AuSn in Pnma, (010) surface, 10.7 Å film
functional: DFT-r2SCAN
electron work function: 4.4 eV

trigonal MgLaNi2P2(11-20) slab in No. 164, 5.9 Å film
functional: N12
electron work function: 3.4 eV

tantalum(IV) telluride (TaTe2), vanadium incorporated on the tantalum sublattice in a sheet, 1 in 12
functional: r²SCAN+D3(BJ)-ATM
electron work function: 5.0 eV

Y3Ni2CuAl3 in P-62m, (10-10) surface, 18.1 Å film
functional: DFT-HSE06
electron work function: 2.9 eV